First-principles data

[r²SCAN] LaCu2Ge2 (P4/nmm, No. 129): 5d orbital population per La atom (occupied states) = 2.3, occupied La 5d band centre relative to E_F = -2.68 eV, 4f orbital population per La atom (occupied states) = 0.2, occupied La 4f band centre relative to E_F = -1.86 eV, 3d orbital population per Cu atom (occupied states) = 9.7, occupied Cu 3d band centre relative to E_F = -3.40 eV
[r²SCAN] Sr2Zn3Ga4Ge (P-4m2, No. 115): 3d orbital population per Zn atom (occupied states) = 9.9, occupied Zn 3d band centre relative to E_F = -7.55 eV, 4s orbital population per Ga atom (occupied states) = 1.4, occupied Ga 4s band centre relative to E_F = -6.23 eV, 4p orbital population per Ga atom (occupied states) = 2.8, occupied Ga 4p band centre relative to E_F = -2.77 eV
[r²SCAN] Ba6Au3N2 (I4/mmm): 5p orbital population per Ba atom (occupied states) = 6.0, occupied Ba 5p band centre relative to E_F = -13.78 eV, 5d orbital population per Au atom (occupied states) = 9.9, occupied Au 5d band centre relative to E_F = -4.50 eV, 2p orbital population per N atom (occupied states) = 4.7, occupied N 2p band centre relative to E_F = -1.51 eV
[r²SCAN] Y2MgPdO6 (R-3, No. 148): 4d orbital population per Y atom (occupied states) = 1.2, centre of gravity of the occupied Y 4d states with respect to the top of the valence band = -2.98 eV, 4d orbital population per Pd atom (occupied states) = 7.8, centre of gravity of the occupied Pd 4d states with respect to the top of the valence band = -3.78 eV, 2p orbital population per O atom (occupied states) = 5.0, centre of gravity of the occupied O 2p states with respect to the top of the valence band = -2.56 eV